Calculated properties

(0001) surface of β-Si$_{3}$N$_{4}$ bearing 6.0 NH$_{2}$ and 6.0 NH per square nanometer, band of the rock of NH2 bonded to Si (mixed with the Si-N stretch of NH2 bonded to Si; motion of the slab's own bonds; the higher in wavenumber of 2 such; 5 modes per cell) at the reacting site before the step N-MoF5* + NH3 → N-MoF4(NH2)* + HF (earlier: MoF6 binds at N-H and loses F as HF; one surface proton had also moved), 1.5 nm² surface cell by r²SCAN+rVV10 (remark: such values missed their lab check in r2SCAN+rVV10) -> harmonic vibrational frequency (intensity-weighted average) 869 cm⁻¹, ω$_{harm}$ (D in place of H) 713 cm⁻¹
wurtzite GaN, Fe-Be pair (Fe$_{Ga}$–Be$_{i}$), charge +2, Cs symmetry, local vibrational mode: the highest of 5 by RPBE at r²SCAN's lattice -> harmonic vibrational wavenumber 841 cm⁻¹
amorphous SiO2 with 4.1 OH per nm², band of the bend of OH bonded to Si (mixed with the motion of the slab's own bonds; the higher in wavenumber of 2 such; one mode per cell) at the reacting site before the step O-H* + SiPh(OMe)3 → O-SiPh(OMe)2* + MeOH, 1.5 nm² cell by PBEsol (remark: such values missed their lab check in r2SCAN+rVV10; one small patch, and a learned potential made the glass; less sure, as it couples to atoms that were held) -> ω$_{harm}$ 852 cm⁻¹
hydroxylated monoclinic HfO2(-111), with 2.3 terminal OH and 2.3 bridging OH per nm², gain peak (mostly the O-H stretch of hydrogen-bonded OH bonded to two Hf; the higher in wavenumber of 2 such) in the infrared difference spectrum (after less before, reacting groups only, field normal to the surface, 20 cm-1 line width) of the step O-H* + MoOCl4 → O-MoOCl3* + HCl, 1.3 nm² cell by r²SCAN+rVV10 (remark: such values missed their lab check in r2SCAN+rVV10; other bonds also changed, which the equation doesn't show; the product may have lower forms) -> ω$_{harm}$ 3447 cm⁻¹
amorphous InGaZnO$_{4}$ surface carrying 6.9 × 10¹⁴ OH/cm², band of the O-H stretch of weakly hydrogen-bonded OH bonded to Ga and In (one mode per cell) at the reacting site before the step O-H* + O-SiH3* → (O)2SiH2* + H2 (earlier: SiH3(NiPr2) binds at O-H and loses NiPr2 as HNiPr2), 1.2 nm² surface cell by r²SCAN+rVV10 (remark: such values missed their lab check in r2SCAN+rVV10; one small patch, and a learned potential made the glass) -> ω$_{harm}$ 3672 cm⁻¹, ω$_{harm}$ (D in place of H) 2674 cm⁻¹
bare ruthenium (0001) substrate, band of the bend of CH bonded to two C and Ru (the 5th highest in wavenumber of 7 such; one mode per cell) at the reacting site after the step C5H5* → C5H4* + H* (earlier: Cp is adsorbed alone), 1.0 nm² surface cell by rev-vdW-DF2 (remark: such values missed their lab check in r2SCAN+rVV10; the product may have lower forms) -> ω$_{harm}$ 847 cm⁻¹
wurtzite AlN in P63mc, Ca on Al's site next to interstitial H, charge 0, Cs symmetry, local vibrational mode: the 2nd highest of 3, a bend or wag of H across its bond to N by r²SCAN -> harmonic vibrational wavenumber 1050 cm⁻¹
hydroxylated α-Al2O3(0001), with 15.3 bridging OH per nm², band of the bend of OH bonded to two Al and Ru (the lower in wavenumber of 2 such; one mode per cell) at the reacting site after the step Ru(chd)(CO)3 → Ru(chd)(CO)2* + CO (chd = 1,3-cyclohexadiene), 1.4 nm² cell by r²SCAN+rVV10 (remark: such values missed their lab check in r2SCAN+rVV10; the product may have lower forms) -> ω$_{harm}$ 872 cm⁻¹
(2×1)-reconstructed Ge(100) surface with each dimer atom capped by a single H, band of the rock of CH3 bonded to Si (the 3rd highest in wavenumber of 3 such; one mode per cell) at the reacting site after the step Ge-H* + SiMe3(NMe2) → Ge-SiMe3* + HNMe2, 1.3 nm² surface cell by PBEsol (remark: the product may have lower forms) -> ω$_{harm}$ 648 cm⁻¹
bare copper (100) substrate, band of the symmetric Cu-N stretch of N bonded to two C and two Cu (mixed with the motion of the slab's own bonds; one mode per cell) at the reacting site after the step SiMe3(NMe2) → SiMe3* + NMe2*, 1.0 nm² surface cell by rev-vdW-DF2 (remark: such values missed their lab check in r2SCAN+rVV10; the product may have lower forms) -> ω$_{harm}$ 295 cm⁻¹
bare rhodium (111) substrate, band of the bend of CH bonded to two C and Rh (mixed with the bend of CH bonded to two C and Ru; the 6th highest in wavenumber of 6 such; 4 modes per cell) at the reacting site after the step RuCp2 → Ru(C5H5)* + C5H5*, 1.0 nm² surface cell by rev-vdW-DF2 (remark: such values missed their lab check in r2SCAN+rVV10; the product may have lower forms) -> harmonic vibrational frequency (intensity-weighted average) 766 cm⁻¹
(2×1)-reconstructed Si(100) surface with each dimer atom capped by a single H, band of the Si-C stretch of CH2 bonded to C and Si (one mode per cell) at the reacting site after the step Si-H* + Si(nPr)Cl3 → Si-Si(nPr)Cl2* + HCl, 1.2 nm² surface cell by r²SCAN+rVV10 (remark: the product may have lower forms) -> ω$_{harm}$ 737 cm⁻¹, ω$_{harm}$ (D in place of H) 662 cm⁻¹